Compound	Case	Functional	Remark	Result
interstitial H near the interface of amorphous La2O3 on amorphous SiO2	4.0 Å into the amorphous La2O3 from interface 1, bonded to 1 La + 1 O at charge +1, bonded to 3 La at charge -1	HISS	one site in one model; a metastable level in HSE06; the H stays a proton, with its electrons on the stack's own atoms; a charge may be bound only by the small cell; the same calculation in HSE06 missed its lab check	Et − Ev (+1/0), a-La2O3 4.65 eV
O vacancy in the vicinity of the a-HfO2/a-La2O3 interface	within a-HfO2, 2.3 Å beyond interface 1, first shell of 3 Hf	HSE06 hybrid DFT	one site in one model; this method missed its lab check	Et − Ev (+1/0), a-La2O3 3.57 eV; trap depth below the conduction band of amorphous La2O3, +1/0 transition 1.15 eV; Et − Ev (+1/0), a-HfO2 4.25 eV; trap depth below the conduction band of amorphous HfO2, +1/0 transition 1.30 eV